Calculated properties

1. NiGa on 3C-SiC(001): DFT-r2SCAN interfacial energy γ 1.11 J/m^2
2. Ge(110)–ScCo interface: DFT-r2SCAN interfacial energy γ -0.43 J/m^2
3. PtCoO2 on AlGaN2(0001): DFT-r2SCAN interfacial energy γ -2.10 J/m^2
4. Si(001)–LaSi interface, with Li segregated at the interface: DFT-r2SCAN interfacial energy γ 0.38 J/m^2
5. BAs(001)–Zr2Ni interface: DFT-r2SCAN interfacial energy γ -0.31 J/m^2
6. Ti3Rh5 on 6H-SiC(000-1): DFT-r2SCAN interfacial energy γ 1.62 J/m^2
7. AlN(10-10)–MgAg interface: DFT-r2SCAN interfacial energy γ 1.59 J/m^2
8. Si(001)–MoSi2 interface, with W segregated at the interface: DFT-r2SCAN interfacial energy γ 1.55 J/m^2
9. GaSb(001)–GdSi interface: DFT-r2SCAN interfacial energy γ 0.01 J/m^2
10. Si(110)–Ru2Si interface, with Zr segregated at the interface: DFT-r2SCAN interfacial energy γ -0.74 J/m^2
11. Sc on InGaAs2(001): DFT-r2SCAN interfacial energy γ -3.18 J/m^2
12. ScIr on 3C-SiC(001): DFT-r2SCAN interfacial energy γ 1.25 J/m^2
13. ScSi on AlGaN2(0001): DFT-r2SCAN interfacial energy γ -0.20 J/m^2
14. In2AsP(001)–Zr interface: DFT-r2SCAN interfacial energy γ -1.85 J/m^2
15. GaP(001)–ScNi2Ga interface: DFT-r2SCAN interfacial energy γ 0.24 J/m^2
16. YNi on AlN(000-1): DFT-r2SCAN interfacial energy γ 1.32 J/m^2
17. β-Ga2O3(100)–CoP interface: DFT-r2SCAN interfacial energy γ 1.83 J/m^2
18. VRh3 on Si(110): DFT-r2SCAN interfacial energy γ -1.19 J/m^2
19. O-terminated diamond(111)–Li interface: DFT-r2SCAN interfacial energy γ -6.94 J/m^2
20. InAs(110)–Na interface: DFT-r2SCAN interfacial energy γ -0.96 J/m^2
21. Si(111)–RhSi interface, with Er segregated at the interface: DFT-r2SCAN interfacial energy γ 0.49 J/m^2
22. Si(111)–Y3Si5 interface, with Cl segregated at the interface: DFT-r2SCAN interfacial energy γ -0.01 J/m^2
23. H-terminated diamond(001)–Nb3Ir interface: DFT-r2SCAN interfacial energy γ 2.88 J/m^2
24. SrGe on ZnO(10-10): DFT-r2SCAN interfacial energy γ -1.59 J/m^2